Simulation summary

SnZn2HgS4 in P-42m by LDA (remark: doubtful: the cell and its end members may not have kept one structure) -> mixing energy relative to SnHg3S4 and SnZn3S4 in the P-43m structure -8.881 meV atom⁻¹